Computed values

Q: What does r²SCAN give for GeC (P42/mnm, #136)?
A: The elastic stiffness constant C44 is 130.5 GPa, the calculated Vickers hardness (empirical relation) is 19.56 GPa, the isotropic aggregate V_S is 4.805 km/s and the θ_D from elastic constants is 680.2 K.

Q: What does PET-OMat-S (machine-learned potential) give for NbCoP (P-62m)?
A: The elastic stiffness constant C44 is 120.9 GPa, the Poisson's ratio (Voigt–Reuss–Hill average) is 0.288, the longitudinal sound speed in the polycrystalline material is 6.645 km/s, the isotropic aggregate V_S is 3.626 km/s and the θ_D from elastic constants is 512.0 K.

Task: estimate the SevenNet-l3i5 (machine-learned potential) result for CrV8 (I4/mmm, #139).
Answer: elastic stiffness constant C44 41.86 GPa, Poisson's ratio (Voigt–Reuss–Hill average) 0.378, longitudinal sound speed in the polycrystalline material 6.280 km/s, isotropic aggregate V_S 2.781 km/s and θ_D from elastic constants 395.7 K

Task: estimate the MACE-MPA-0 (machine-learned potential) result for PdPtGe (P4/nmm).
Answer: elastic stiffness constant C44 5.46 GPa and Poisson's ratio (Voigt–Reuss–Hill average) 0.439